{"compound": "underdense amorphous InGaZnO4 of density 4.75 g/cm³", "system": "Ga atom (bonded to 4 O; 3.06 Å from the defect) at interstitial H (charge -1; as a hydroxyl; nearest metals Ga at 2.4 Å, In at 2.5 Å, In at 2.6 Å, In at 2.8 Å and Ga at 3.0 Å)", "method": "DFT (r2SCAN)", "remark": "such values missed their lab check; a learned potential made the glass; it may ionize in a larger cell; metals trap two of the electrons, and in HSE06 such forms are almost never as stable as charge +1", "gallium-71 quadrupolar coupling C_Q [MHz]": 16.8, "quadrupolar asymmetry parameter ηQ": 0.75}